DFT results

tetragonal ytterbium nickel palladium antimonide Yb2NiPdSb2 (P-4m2), lattice fixed to that of Yb2PdPtSb2 by PBEsol (remark: doubtful: the cells may be in different spin or electronic states, so their differences needn't come from the stated change) -> net spin moment 0.1 μB per atom
orthorhombic Ce2Li2O2TeS (Imma) by PBEsol -> V/N 18 Å³/atom
orthorhombic Ga2TeSe (Ima2), under biaxial strain of -1.5% in the (001) plane by HSE06 -> unit-cell parameter a 6.369 Å, b-axis lattice constant 7.875 Å, lattice constant c 8.248 Å, D_calc 5.556 g cm⁻³, average nearest-neighbor distance 2.667 Å, minimum first-shell coordination distance d_min of Se 2.423 Å
monoclinic C14H14I6Sn (Cc) by LDA -> effective mass of electrons 0.42 mₑ
tetragonal calcium copper antimonide CaCuSb2 (P4/nmm) by PBEsol -> mean density of states in a window of roughly ±0.2 eV centred on E_F 0.423 states/eV per atom
trigonal magnesium gallium sulfide Mg2Ga2S5 (P-3m1), under biaxial strain of -2% in the (0001) plane by BEEF-vdW -> V/N 21 Å³/atom
orthorhombic hafnium rhodium phosphide HfRhP (Pnma), under biaxial strain of +1.5% in the (001) plane by PBEsol -> V/N 15 Å³/atom
BiAs3Se6 (P21/m), +1.5% biaxial strain in the (001) plane by HSE06 -> V/N 27 Å³/atom
rutile germanium(IV) oxide (P4_2/mnm), +0.5% strain applied along the [100] axis by PBE0@PBE -> theoretical band-gap energy 4.2 eV; vs expt.: unstrained GeO2 (rutile, P42/mnm): band gap = 4.6 eV
orthorhombic NbCuAl intermetallic (Imma), lattice fixed to that of ZrCuAl by MACE-MPA-0 (machine-learned potential) -> bulk elastic modulus 83 GPa
orthorhombic Mg2SbAs3 (Cmc2_1), P = 1 GPa by M08-HX -> theoretical band-gap energy 3.1 eV
hexagonal lutetium gold silicide LuAuSi (P-6m2) by HSE06 -> mean density of states in a window of roughly ±0.2 eV centred on E_F 0.163 states/eV per atom
monoclinic Sr2MgGa3 intermetallic (Cm) by PBEsol -> mean density of states in a window of roughly ±0.2 eV centred on E_F 0.424 states/eV per atom
trigonal diterbium trioxide (Tb2O3) (P-3m1) by HSE06 -> maximum local spin moment 5.886 μ_B
tetragonal MnPt3Ni12 intermetallic (P4/mmm) by PBEsol -> single-crystal elastic constant C13 181.0 GPa, single-crystal elastic constant C33 303.1 GPa, single-crystal elastic constant C44 139.5 GPa, maximum local spin moment 3.159 μ_B, ν_VRH 0.303, longitudinal sound velocity v_l (polycrystalline) 5.427 km/s
cubic WRhCoCu intermetallic (F-43m) by PBEsol (remark: without LO-TO splitting) -> highest phonon wavenumber at q = 0 (without LO–TO splitting) 235 cm^-1
Mo2CrTiN4 (P-3m1) by HSE06 -> V/N 9 Å³/atom
tetragonal Sc5In3 intermetallic (P4/mmm) by PBEsol -> theoretical band-gap energy 0.0 eV
tetragonal InFeRh4Al2 intermetallic (P4/mmm) by MACE-MPA-0 (machine-learned potential) (remark: not the ground state; without LO-TO splitting) -> highest phonon wavenumber at q = 0 (without LO–TO splitting) 299 cm^-1
tetragonal Ba4Li8SnBiAs6 (I-42m) by PET-OMat-S (machine-learned potential) -> ΔH_f -0.8 eV per atom
Pb2CdSnTe4 (Imma), Imma order with 62% unlike pairs by HSE06 -> theoretical band-gap energy 0.0 eV
MnFe7 (I4/mmm) by PBEsol -> mean density of states in a window of roughly ±0.2 eV centred on E_F 0.986 states/eV per atom, spin polarization around the Fermi energy 43.21 %, maximum local spin moment 2.253 μ_B
cubic chromium zinc selenide CrZn3Se4 (P-43m), AFM, alternating (110) planes by HSE06 -> maximum local spin moment 3.687 μ_B
monoclinic Na4Y2ScInS8 (C2/m) by TASK -> median energy of optical transitions 7.481 eV